| Compound | Symmetry | Case | Method | Remark | Result | observed |
|---|---|---|---|---|---|---|
| hexagonal Zr7Nb2 | P-6m2 | - | DFT (PBE) | - | crystal density 6.942 g/cm^3; average distance from each atom to its closest neighbor 2.929 Å; unit-cell edge length a 4.984 Å; unit-cell parameter c 9.168 Å; average distance from the Zr site to the atoms in its nearest-neighbour shell 3.174 Å | - |
| trigonal NiBr2 | P-3m1 | - | rev-vdW-DF2 | - | crystal density 5.217 g/cm^3; average distance from each atom to its closest neighbor 2.533 Å; unit-cell edge length a 3.650 Å; unit-cell parameter c 6.028 Å; mean distance between the nickel site and the 6 closest atoms 2.533 Å | NiBr2 (R-3m): density = 5.1 g/cm³ |
| dhcp Pd | - | - | r2SCAN meta-GGA | - | crystal density 11.77 g/cm^3; average distance from each atom to its closest neighbor 2.757 Å; unit-cell edge length a 2.757 Å; unit-cell parameter c 9.122 Å; shortest Pd nearest-neighbor distance 2.757 Å | Pd (cubic, Fm-3m): density = 12.02 g/cm³ (293 K) |
| trigonal PbSnZnSe3 | P3m1 | - | rev-vdW-DF2 | - | crystal density 6.944 g/cm^3; average distance from each atom to its closest neighbor 2.866 Å; unit-cell edge length a 4.121 Å; unit-cell parameter c 10.21 Å; mean distance between the selenium site and the 3 closest atoms 2.820 Å | - |
| monoclinic MnGaSe2Br | P2/m | - | DFT (PBEsol) | not the ground state | crystal density 5.100 g/cm^3; average distance from each atom to its closest neighbor 2.541 Å; unit-cell edge length a 4.113 Å; b lattice parameter 3.638 Å; unit-cell parameter c 8.003 Å; lattice angle β of the conventional cell 99.73 degrees | - |
| alpha-CsCl | Pm-3m | (001) biaxial strain, ε = +0.5% | DFT (PBE) | - | crystal density 3.726 g/cm^3; average distance from each atom to its closest neighbor 3.653 Å; smallest first-neighbour distance of chlorine 3.653 Å; longest Cl–X distance (X = first-shell neighbor) 3.653 Å; lattice strain Δd/d_0 of the (001) planes -0.163 % | unstrained CsCl (Pm-3m): density = 3.9887 g/cm³ (273 K) |
| Ir4ZrGa3 | Im-3m | - | DFT (PBEsol) | - | crystal density 15.12 g/cm^3; average distance from each atom to its closest neighbor 2.672 Å; unit-cell edge length a 6.170 Å; mean distance between the zirconium site and the 8 closest atoms 2.672 Å | - |
| tetragonal Ge | I4/mmm | initial space group I4/mmm | DFT (PBEsol) | - | crystal density 6.572 g/cm^3; average distance from each atom to its closest neighbor 2.902 Å; unit-cell edge length a 3.556 Å; unit-cell parameter c 2.902 Å; shortest Ge nearest-neighbor distance 2.902 Å | Ge (α, Fd-3m): density = 5.32 g/cm³ |
| BaGeBr4 | P4/nmm | - | rev-vdW-DF2 | - | crystal density 4.640 g/cm^3; average distance from each atom to its closest neighbor 2.884 Å; unit-cell edge length a 5.497 Å; unit-cell parameter c 12.55 Å; average distance from the Br site to the atoms in its nearest-neighbour shell 3.354 Å | - |
| orthorhombic CuMnCl4 | Cmmm | - | DFT (PBEsol) | - | crystal density 3.618 g/cm^3; mean distance between the manganese site and the 6 closest atoms 2.415 Å | - |
| orthorhombic InAl2Sb2As | Imm2 | - | DFT (PBEsol) | - | crystal density 4.685 g/cm^3; average distance from each atom to its closest neighbor 2.612 Å; unit-cell edge length a 4.325 Å; b lattice parameter 4.352 Å; unit-cell parameter c 18.35 Å; mean distance between the antimony site and the 4 closest atoms 2.690 Å | - |
| tetragonal Y2AlN3 | I4/mmm | - | DFT (PBEsol) | - | crystal density 5.346 g/cm^3; average distance from each atom to its closest neighbor 2.123 Å; unit-cell edge length a 3.351 Å; unit-cell parameter c 13.65 Å; mean distance between the aluminum site and the 6 closest atoms 2.271 Å | - |
| cubic LiSb2 | Pa-3 | - | DFT (PBE) | - | crystal density 5.715 g/cm^3; average distance from each atom to its closest neighbor 2.739 Å; unit-cell edge length a 6.627 Å; mean distance between the lithium site and the 6 closest atoms 2.739 Å | - |
| TaSiGe2 | P3m1 | - | DFT (PBE) | - | crystal density 6.313 g/cm^3; average distance from each atom to its closest neighbor 2.463 Å; unit-cell edge length a 3.912 Å; unit-cell parameter c 21.10 Å; mean distance between the tantalum site and the 4 closest atoms 2.556 Å | - |
| rhombohedral Al6PAs4Sb | R3 | - | DFT (PBE) | - | crystal density 3.535 g/cm^3; average distance from each atom to its closest neighbor 2.462 Å; unit-cell edge length a 7.055 Å; unit-cell parameter c 20.09 Å; mean distance between the aluminum site and the 4 closest atoms 2.502 Å | - |
| ZnCo | Pm-3m | - | DFT (PBEsol) | - | crystal density 9.074 g/cm^3; average distance from each atom to its closest neighbor 2.454 Å; unit-cell edge length a 2.833 Å; mean distance between the cobalt site and the 8 closest atoms 2.454 Å | - |